DFT results

PdSi₂P₃ [Imm2], neutral silicon self-interstitial, 30-atom simulation cell, with respect to the elemental phases by N12 (remark: doubtful: it includes the strain energy of another functional's geometry) => formation energy 1.7 eV
Ta5NbRh2 [P-4m2], neutral Ta-on-Rh antisite, 32-atom cell, from the pure elements by hybrid DFT (HSE06) (remark: doubtful: it includes the strain energy of another functional's geometry) => formation energy 1.6 eV
intermetallic MgZr₃Ti₂ [P4/mmm], neutral titanium monovacancy, 24-atom simulation cell, with respect to the elemental phases by PET-OMAD-S (machine-learned potential) (remark: doubtful) => formation energy 1.9 eV
intermetallic Hf₃Cu₂Zn₉ [C2/m], neutral zinc-on-hafnium antisite defect (18-fold site), 28-atom simulation cell, with respect to the elemental phases by DFT (PBEsol) => formation energy 1.2 eV
BaPdZnAl [R3m], neutral Zn-on-Al antisite, 32-atom cell, from the pure elements by MS1 (remark: doubtful: it includes the strain energy of another functional's geometry) => formation energy 0.3 eV
intermetallic Ta₄NbMo₃ [Pmmm], neutral niobium monovacancy, 32-atom simulation cell, with respect to the elemental phases by DFT (PBEsol) => formation energy 3.1 eV
HfTiSi2O8 [Immm], neutral O vacancy (next to 1 Hf, 1 Si and 1 Ti), 48-atom cell, from the pure elements by DFT (PBEsol) (remark: doubtful) => formation energy 5.6 eV
titanium silicide (Ti₂Si₃) [Fmmm], neutral silicon monovacancy (site 1 of 2), Si-rich limit, 30-atom supercell by DFT-LDA (remark: doubtful: it includes the strain energy of another functional's geometry) => formation energy 2.2 eV
In3Al3N4P2 [P1], neutral Al vacancy (site 2 of 3), 24-atom cell, from the pure elements by DFT (r2SCAN) => formation energy 3.5 eV
intermetallic Ag₉Zn₂Al [P4/mmm], neutral silver-on-zinc antisite defect, 24-atom simulation cell, with respect to the elemental phases by MACE-MPA-0 (machine-learned potential) => formation energy 0.1 eV
intermetallic Pd₅Bi₂ [P1̄], neutral palladium self-interstitial, Bi-rich limit, 28-atom supercell by r²SCAN+D3(BJ)-ATM (remark: doubtful: it includes the strain energy of another functional's geometry) => formation energy 1.0 eV
molybdenum vanadium selenide (MoV₃Se₈) [Pm], neutral boron interstitial, 24-atom simulation cell, with respect to the elemental phases by DFT (r2SCAN) (remark: doubtful: it includes the strain energy of another functional's geometry) => formation energy 1.2 eV
TaTi3C4 [Cmmm], neutral Ta vacancy, 48-atom cell, from the pure elements by PET-MAD-S 1.6 (machine-learned potential) => formation energy 7.6 eV
Cu₂InAlS₂Se₂ [C2], neutral copper monovacancy (site 1 of 2), 32-atom simulation cell, with respect to the elemental phases by MACE-MPA-0+D3(BJ) (machine-learned potential) => formation energy 0.1 eV
intermetallic La₂PdCu₃ [Fmmm], neutral palladium-on-lanthanum antisite defect (next to 8 Cu and 4 Pd), 36-atom simulation cell, with respect to the elemental phases by hybrid DFT (HSE06) (remark: doubtful: it includes the strain energy of another functional's geometry) => formation energy 1.8 eV
niobium tungsten telluride (NbWTe₄) [P3̄m1], neutral tellurium monovacancy (site 4 of 4), 48-atom simulation cell, with respect to the elemental phases by DFT-LDA (remark: doubtful: it includes the strain energy of another functional's geometry) => formation energy 2.0 eV